First-principles data

Q: What does PBEsol give for NaSrTeI (R3m)?
A: The atomic volume is 35.7 Å3/atom.